Simulation summary

adsorbate-free Co(0001), surface Co atom (bonded to 9 Co, and to As of the adsorbate; level with the adsorbate-free surface's top heavy atom; one of 2 alike) beside reacted AsH3 (split into As (on Co) and 3 × H (on Co)), at a coverage of 1.19/nm² / r²SCAN ΔSCF on r²SCAN+rVV10 geometries (remark: its lab check passed, but had no case like this; its calibration, in a metal, may not carry over; other products may be lower; about the mean of a spin-split line) / Co 2p3/2 core-level binding energy relative to EF (calibrated against one experimental peak) 778.37 eV
Si-terminated bare CoSi₂(111) surface (outermost trilayer Si-Co-Si), surface Co atom (bonded to 7 Si, and to Al of the adsorbate; 0.6 Å below the adsorbate-free surface's top heavy atom) beside intact adsorbed AlCl3, at a coverage of 0.91/nm² / RPBE ΔSCF on r²SCAN+rVV10 geometries (remark: its lab check passed, but had no case like this; its calibration, in a metal, may not carry over) / Co 2p3/2 core-level binding energy relative to EF (calibrated against one experimental peak) 778.77 eV